DFT results

HZO in Pc, Si-La pair (SiHf–LaZr), polar orthorhombic phase, Hf and Zr in alternate (001) planes, charge -1, atom: Zr with 8 O at 2.01 to 2.38 Å, 3.5 Å from the defect | PBEsol ΔSCF on r²SCAN geometries (remark: such values missed their lab check, which had only other elements) | Zr 3d core-level shift (CLS) referenced to the ideal bulk crystal: 0.02 eV
low-density a-InGaZnO₄ model with ρ = 5.53 g·cm⁻³, Zn atom (bonded to 2 O; to 3 O without the defect; 1.39 Å from the defect) at an O vacancy with one H 3.2 Å away (charge -1; as H on metal; the missing O was bonded to 3 In and 1 Ga; the metals nearest to the vacant site are Zn at 1.4 Å, In at 1.8 Å, In at 2.3 Å, Ga at 3.0 Å and Ga at 3.5 Å) | DFT (r2SCAN) (remark: such values missed their lab check; a learned potential made the glass; metals trap two of the electrons, and in HSE06 such forms are almost never as stable as charge +1; includes a lasting rearrangement of the glass) | ⁶⁷Zn NQCC (C_Q): 30.3 MHz | quadrupole asymmetry parameter η: 0.50